Crystal  Symmetry  Theory  Heat of formation [eV/atom]
CoCuAl5 intermetallic  Cm  PBEsol  -0.1